r2SCAN meta-GGA predicts that an O vacancy with added 2 H near the interface of SiO2 on Si0.75Ge0.25(001) strained to Si (0.3 Å into the Si0.75Ge0.25 from interface 1) (remark: one site in one model; not checked against measurements) has a binding energy (positive if bound) relative to 2 separate atoms of interstitial H 8.3 Å into the Si0.75Ge0.25 (Fermi level at the VBM of Si0.75Ge0.25) of 3.01 eV, a binding energy (positive if bound) relative to 2 separate atoms of interstitial H 8.3 Å into the Si0.75Ge0.25 (Fermi level at mid-gap of Si0.75Ge0.25) of 3.43 eV and a binding energy (positive if bound) relative to 2 separate atoms of interstitial H 8.3 Å into the Si0.75Ge0.25 (Fermi level at the CBM of Si0.75Ge0.25) of 2.86 eV.